formula; space group; theory; remark; highest zone-center phonon frequency [cm-1]
RbCdYF6; P312; BEEF-vdW; without LO-TO splitting; 426